Calculated properties

molybdenum disilicide (MoSi2) in I4/mmm, tetragonal, vacancy-mediated migration of zirconium, at a Mo lattice site with a paired Mo vacancy, rich limits bounded by the pure elements or by spontaneously forming vacancies, no competing compounds included; RPBE on r²SCAN geometries (remark: the same calculation in r2SCAN missed its lab check; may not be converged with the cell's size; an upper bound; diffusion in real samples may be far faster); activation energy for diffusion including vacancy formation in the molybdenum-rich limit: 9.13 eV; activation energy for diffusion including vacancy formation in the silicon-rich limit: 7.75 eV
adsorbate-free Mo(110), band of the C-H stretch of CH bonded to two C and Mo (the lower in wavenumber of 2 such; one mode per cell) at the reacting site after the step aniline → NHPh* + H* (aniline dissociates at a bond to H), cell covering 1.1 square nanometres; r²SCAN+rVV10 (remark: not checked against measurements; the product may have lower forms); out-of-plane IR intensity per cell: 0.0 km/mol
SiO2 on the polar faces of 4H-SiC, C atom (bonded to 1 H at 1.09 Å and 3 Si at 1.99 to 2.01 Å; 3.7 Å from the defect's centre; 0.5 Å into the amorphous SiO2 from the interface at the Si face (0001) of 4H-SiC) at an O vacancy (charge 0; 2.7 Å into the amorphous SiO2 from the interface at the Si face (0001) of 4H-SiC) in a stack; r²SCAN ΔSCF on HSE06 geometries (remark: atoms' shifts narrowly missed their lab check; one small model of the interface; includes this model's interface dipole); ΔEB(C 1s) relative to the mean EB inside the 4H-SiC without the defect: 0.46 eV
reaction TiCpCl3* → TiCpCl2* + Cl* on Si/Ti-terminated C54-TiSi2(131) (axes a < b < c); RPBE//rev-vdW-DF2 (remark: the barrier may be too low, as DFT didn't follow the whole path; it probably has a faster way to split); activation energy (Ea) relative to the adsorbed reactant state: 0.01 eV; ETS relative to the gas-phase reactant: -0.92 eV
α-quartz SiO2(10-10) with 7.6 vicinal silanols per nm², C atom (in C2H8N, which has no bond to the surface; bonded to 3 H and N; one of 2 alike) of reacted HNMe2 (turned into C2H8N (with H from the slab, with no bond to the surface)), adsorption density 0.76 nm⁻²; r²SCAN+rVV10 (remark: other products may be lower); interatomic distance between bonded C and H atoms: 1.09 angstrom; interatomic distance between bonded C and N atoms: 1.47 angstrom; height above the topmost non-hydrogen atom of the adsorbate-free surface: 2.1 angstrom
indium gallium oxide (amorphous, 1 In per 5 Ga), O atom (bonded to 1 In and 2 Ga; 2.64 Å from the defect) at an O vacancy (charge 0; the missing O was bonded to 1 In and 2 Ga; nearest metals In at 1.8 Å, Ga at 1.8 Å, Ga at 3.0 Å, Ga at 3.1 Å and Ga at 3.5 Å); LAK on r²SCAN geometries (remark: such values missed their lab check; a learned potential made the glass); ¹⁷O quadrupolar coupling constant C_Q: 5.96 MHz
hydrogen-terminated silicon (100)-(2×1) with one hydrogen atom at each end of every dimer, band of the skeletal bend at C bonded to three C and Ru (the higher in wavenumber of 2 such; 2 modes per cell) at the reacting site after the step Si-H* + Ru(EtCp)(dmpd) → Si-Ru(EtCp)* + Hdmpd (dmpd = 2,4-dimethylpentadienyl), cell covering 1.2 square nanometres; GGA-PBEsol (remark: the product may have lower forms); intensity-weighted ⟨ν̃_harm⟩: 607 cm-1
orthorhombic (Pca2_1) Hf0.5Zr0.5O2(001) ferroelectric capacitor with Mo(110) electrodes at zero bias, 8 cation planes, ordered alloy, bcc Mo strained to the film, abrupt single-domain model, polarization relative to cubic fluorite, pointing from bottom to top, one extra O atom between cation planes 3 and 4 from the bottom, one per 79 Å², neutral cell; r²SCAN+rVV10 (remark: not checked against measurements); nearest Zr neighbor distance of the added O, relaxed geometry: 2.14 angstrom; distance from the added O to the nearest O (after relaxation): 1.45 Å; nearest Hf neighbor distance of the added O, relaxed geometry: 2.08 angstrom